Computed values

* CH3OH* → CH3O* + H* step on the (211) facet of Rh precovered with 1.7 hfac per nm², 1.78 nm² cell, hfac: hexafluoroacetylacetonate: r²SCAN+rVV10//rev-vdW-DF2 (remark: the same calculation in rev-vdW-DF2 missed its lab check on clean surfaces' barriers; the layer has a lower arrangement that the search missed; the search may have missed a lower arrangement of the layer; any barrier to entering the layer is left out; the slab's lower magnetic state isn't used) energy of the transition state relative to the gas-phase reactant -0.28 eV
* reaction Mo(CH2CHCH2)Cp(CO)2* → Mo(CH2CHCH2)Cp(CO)* + CO* on Mo(321) precovered with 10.8 O per nm², A = 1.67 nm²: RPBE//rev-vdW-DF2 (remark: the barrier may be far too high, as the path may not begin at the reactant's lowest pose; the saddle has no imaginary mode on a rigid slab) energy of the transition state relative to the gas-phase reactant 3.55 eV